Computed values

formula, symmetry, system, theory, remark, magnetic moment [μB per atom], observed
CoFe, -, "(010) film, thickness ≈ 12 Å, indexed as {110} in the underlying cubic cell, W substituted for the outermost Fe", LDA, -, 1.31, -
CoNi2, -, "(0001) film, thickness ≈ 12 Å, indexed as {111} in the underlying cubic cell, Cu substituted for the outermost Ni", LDA, -, 0.72, -
Cl6GeMn, R3, -, LDA, -, 0.62, -
Co5Fe2, -, "(100) film, film thickness ~8 Å, {310}-oriented with respect to the parent cubic axes", RPBE, -, 2.04, -
KMnS2(001) slab, C2/c, film thickness 9.7 Å, revPBE, -, 0.62, -
Co2Fe3Pd(100) slab, Cmmm, film thickness 4.0 Å, GGA-PBE, -, 2.20, -
CoCr, -, "(110) film, thickness ≈ 9 Å, indexed as {100} in the underlying cubic cell, Mn substituted for the outermost Cr", GGA-PBEsol, doubtful, 0.58, -
L12 Fe3Pt, Pm-3m, -, GGA-PBE, -, 2.02, "saturation moment per atom 2.2 μB (Cu3Au (L1_2) type, ordered, extrapolated to 0 K, magnetization)"
CoLi2P2V, P-4m2, -, r²SCAN, -, 0.36, -
L12 FeNi3(111) slab, Pm-3m, film thickness 6.0 Å, GGA-PBEsol, -, 1.20, -
CdIrO3, Cmcm, -, HSE06, -, 0.20, -
Co2Ru, P-3m1, -, GGA-PBEsol, not the ground state; doubtful, 0.87, -
Co3Ir, Pmm2, -, r²SCAN, -, 1.58, -
NbHf2VO8, C222, -, GGA-PBEsol, -, 0.17, -
CoFeMn(100) slab, I4mm, film thickness 7.0 Å, GGA-PBEsol, -, 2.22, -
AgCo, P-6m2, -, GGA-PBE, -, 0.89, -